Simulation summary

## unsupported 8-cation-layer (101) slab cleaved from ferroelectric o-ZrO2 (Pca21), polar axis c, at -1.5% biaxial strain, bare, faces named by its polarization as cut
r²SCAN+rVV10 results
remark: not checked against measurements; the film left that phase as it relaxed, and what it became depends on the search
average Bader charge per cation in cation layer 1 from the P+ surface: 2.60 e
average Bader charge per cation in cation layer 2 from the P+ surface: 2.65 e
average Bader charge per cation in cation layer 3 from the P+ surface: 2.69 e
average Bader charge per cation in cation layer 4 from the P+ surface: 2.68 e
average Bader charge per cation in cation layer 5 from the P+ surface: 2.68 e
average Bader charge per cation in cation layer 6 from the P+ surface: 2.69 e

## the reaction NH3* + Br* → NH2* + HBr* on Mo/N-terminated β-Mo2N(001)
RPBE//rev-vdW-DF2 results
remark: the program warned about an electronic state
activation energy relative to the separately adsorbed reactants: 2.01 eV

## intralayer Te interstitial in free-standing monolayer 2H-WTe2
rev-vdW-DF2 results
remark: such values missed their lab check
double donor level (2+/+) above Ev: -0.30 eV
double donor level (2+/+) below Ec: 1.40 eV
(+2/+1) transition level referenced to vacuum: -5.20 eV

## the aqueous cleavage of the Ga-N bond of [Ga(OH)3-NH2]⁻ (a cluster model of GaN in an alkali) by H3PO4, 3 further explicit waters, etchant at 1 mol/L, a path on which the metal first binds the new group
PBE0-D3(BJ)/SMD//B3LYP-D4 results
remark: this method missed its lab check; the metal has fewer neighbors than in many solids, so may react far more easily than its film; the metal may hold too few waters; ωB97M-V's barriers on metals are below measured ones
ΔG‡(25 °C, largest rise from reactants or any earlier minimum): 38.9 kJ/mol
log10 k (Eyring, per bond, k in s⁻¹, 25 °C, 1 M etchant): 6.0

## amorphous phase of In-Ga-Zn-O with 4:2:3 cation stoichiometry, In atom (bonded to 5 O; 3.55 Å from the defect) at an O vacancy (charge 0; the missing O was bonded to 1 In, 1 Ga and 1 Zn; nearest metals Ga at 1.5 Å, In at 1.7 Å, Zn at 2.3 Å, In at 3.2 Å and Zn at 3.4 Å)
HSE06 on r²SCAN geometries results
remark: such values missed their lab check, which had only other elements; a learned potential made the glass
¹¹⁵In C_Q: 200 MHz

## interstitial-type F defect in an electrode/dielectric/electrode stack of Ru(0001) and amorphous Al2O3, 2.2 Å from the electrode's outer plane at interface 1, 10.5×10¹³ per cm²
r2SCAN results
remark: one site in one model
ΔN_Bader of the electrode due to the defect (positive for electrons gained): -0.62
shortest bond length of the F atom, to Al: 1.76 Å
net atomic charge of F from Bader analysis: -0.86 e

## amorphous phase of In-Ga-Zn-O with 10:1:1 cation stoichiometry, O atom (neighbours Ga at 1.85 Å (which has 4 O), In at 2.04 Å (5 O), In at 2.22 Å (5 O); 2.87 Å from the defect) at an O vacancy (charge +2; the missing O was bonded to 3 In; nearest metals In at 2.3 Å, In at 2.5 Å, In at 3.0 Å, In at 3.2 Å and In at 3.5 Å), 1 eV broadening, energy scale calibrated to ZnO's measured peak
LAK with a full core hole on r²SCAN geometries results
remark: such values missed their lab check; a learned potential made the glass
X-ray absorption onset E_onset at the O K edge (0.25 Mb criterion): 531.25 eV
O K-edge XAS intensity-weighted average energy (IWAE, 528–548 eV): 538.30 eV
energy of the 1st of 3 peaks in the oxygen K-edge X-ray absorption spectrum: 532.7 eV
energy position of oxygen K-edge XANES peak 2 of 3: 534.2 eV
O K-edge XAS peak energy E_peak (3rd of 3): 538.0 eV

## dissociative electron capture by gaseous HSCH2CH2SH to give HSCHCH2SH + H⁻, parent molecule: 1,2-ethanedithiol
PBE0-D3(BJ)//ωB97X-D3(BJ) results
remark: not checked against measurements
0 K thermochemical limit for the reaction: 3.17 eV

## a shorted capacitor of polar (Pca21) Hf0.5Zr0.5O2 (001) between Ti-ended TiN(111) electrodes, 8 cation planes thick, ordered alloy, rock-salt TiN strained to fit the film, abrupt single-domain model, polarization counted from cubic fluorite, polarized from bottom to top, with one O vacancy between cation planes 1 and 2 from the bottom, on a site that is threefold in the bulk, one per 79 Å², neutral cell
PBEsol with a finer k-mesh on r²SCAN+rVV10 geometries results
remark: not checked against measurements; the film became distorted at an interface
uncorrected E_vac relative to O2 at 0 K: 5.89 eV

## elementary step SiH(CH3)2* + * → Si(CH3)2* + H* on Ru(0001)
optB88-vdW//rev-vdW-DF2 results
remark: not checked against measurements
ΔE of reaction with adsorbates at infinite separation: -0.03 eV

## the reaction Ti(NH3)Cl3* → Ti(NH2)Cl3* + H* on N/Ti-terminated TiN(100)
rev-vdW-DF2 results
N-H separation at the saddle point for the dissociating bond: 1.37 Å
ν_imag of the transition state (magnitude, slab frozen): 1426 cm⁻¹
net charge on the adsorbate at the saddle point (Bader partitioning): -0.47 e
ZPE difference between transition state and initial state: -0.13 eV

## a-SiO2 with a surface OH coverage of 4.1 per nm², reaction Ru(acac)2(CO)2 → Ru(acac)2(CO)* + CO (Ru(acac)2(CO)2 = bis(acetylacetonato)dicarbonylruthenium) at a full inhibitor layer of (dimethylamino)trimethylsilane (bound by SiMe3(NMe2) + H* → SiC3H9* + C2H7N; 2.8 per nm²), 1.45 nm² cell
optB88-vdW//r²SCAN+rVV10 results
remark: not checked against measurements; one patch of a glass that a learned potential made; the separated products may be too high; the slab has a lower form
overall reaction energy, separated reactants to separated products: 1.93 eV